Calculated properties

1. 3C-gallium monophosphide, O–vacancy complex (O_P–V_Ga), q = -1, S = 1/2, approximately C1 symmetry: DFT-HSE06 integrated spin density summed over all Ga sites 0.10 electrons, integrated spin density summed over all O sites 0.00 electrons, integrated spin density summed over all P sites 0.90 electrons
2. wurtzite gallium mononitride, Mg–Mg complex (Mg_Ga–Mg_Ga), -1 charge state, S = 1/2, symmetry close to Cs: DFT-HSE06 integrated spin density summed over all Ga sites -0.02 electrons, integrated spin density summed over all Mg sites 0.03 electrons, integrated spin density summed over all N sites 0.99 electrons
3. rutile tin(IV) oxide (P42/mnm), Ga–Ga complex (Ga_Sn–Ga_Sn), -1 charge state, S = 1/2, symmetry close to Cs: DFT-HSE06 integrated spin density summed over all Ga sites -0.01 electrons, integrated spin density summed over all O sites 1.02 electrons, integrated spin density summed over all Sn sites -0.01 electrons
4. monoclinic gallium sesquioxide, Ge–Mg complex (Ge_Ga–Mg_Ga), S = 1/2 center of charge +1 and roughly C1 symmetry, on one Ga site coordinated by 4 O at 1.84 Å on average and another by 6 O at 2.00 Å on average: DFT-HSE06 integrated spin density summed over all Ga sites -0.02 electrons, integrated spin density summed over all Ge sites 0.00 electrons, integrated spin density summed over all Mg sites 0.00 electrons, integrated spin density summed over all O sites 1.03 electrons